Simulation summary

Br adatom layer on the (111) face of rhodium, 1.01 nm² cell by r2SCAN+rVV10//rev-vdW-DF2 (remark: the slab's lower magnetic state isn't used) → mean formation energy per adsorbate (8.9 per nm², against Br2(g)) -1.85 eV, mean formation energy per adsorbate (10.9 per nm², against Br2(g)) -1.41 eV, mean formation energy per adsorbate (11.9 per nm², against Br2(g)) -1.27 eV